Simulation summary

orthorhombic CuLu₂RbSeS₃ (Cmcm) / r2SCAN shifted to the HSE06 gap / computed onset above band gap 0.47 eV / onset of direct absorption at 10 per μm 3.73 eV / direct absorption at 589 nm 0.072 per μm / efficiency of an ideal solar cell 0.5 μm thick by direct absorption 9.7 %